Calculated properties

Formula & Space group & Theory & Remark & Highest optical phonon frequency at Γ [cm^-1] \\
\hline
CdB$_2$ZrS$_3$O$_3$ & P1, triclinic & HSE06 & without LO-TO splitting & 1298 \\
TaNi2Ga & Fm-3m & PBEsol & without LO-TO splitting & 198 \\